Simulation summary

A surface N atom (bonded to 3 Al, and to W of the adsorbate; 0.1 Å above the adsorbate-free surface's top heavy atom) beside intact adsorbed WF6 on bare AlN(10-10) (coverage 1.08 per nm²) was studied in r2SCAN ΔSCF on r2SCAN+rVV10 geometries (remark: its lab check passed, but had no case like this; partly dissociated, with a bond stretched by over 18%; at best metastable, as a reacted form is lower; less sure, as electrons probably drifted into a level that the hole pulls down), where its BE(N 1s) relative to E_vac of the surface prior to adsorption (single-line experimental calibration) equals 402.81 eV, its N 1s chemical shift referenced to the substrate's own N 1s line equals 1.70 eV and its final-state component of the N 1s CLS (referenced to the substrate line) equals -0.25 eV. Within r2SCAN ΔSCF on r2SCAN+rVV10 geometries, an N atom (bonded to N) of intact adsorbed N2O on hydroxylated m-HfO₂(1̄11) with terminal and bridging OH coverages of 2.3 and 2.3 nm⁻² (adsorbate coverage of 0.76 per nm²) (remark: its lab check passed, but had no case like this; less sure, as electrons probably drifted into a level that the hole pulls down) is found to have a BE(N 1s) relative to E_vac of the surface prior to adsorption (single-line experimental calibration) of 407.20 eV.